First-principles data

Crystal & Case & Functional & Remark & H-Li distance in the product between the atoms that were meant to bond [Å] \\
\hline
LiF(100) & ligand transfer F* + AlH(CH3)2 → H* + AlF(CH3)2, which hands H to a top Li atom (originally bonded to 5 F), 1.18 nm² cell & r2SCAN+rVV10 & the ligand ends on another atom & 4.45 \\